RuOsSi2 (space group Fm-3m), temperature: 1600 by PET-MAD corrected by r2SCAN, by classical dynamics => mean linear thermal expansion coefficient from 300 to 1600 K by molecular dynamics with a DFT-corrected potential 10.2 ×10⁻⁶ K⁻¹
Zr16N17 (space group P-3m1), temperature: 1600 by PET-MAD corrected by r2SCAN, by classical dynamics => mean linear thermal expansion coefficient from 300 to 1600 K by molecular dynamics with a DFT-corrected potential 7.0 ×10⁻⁶ K⁻¹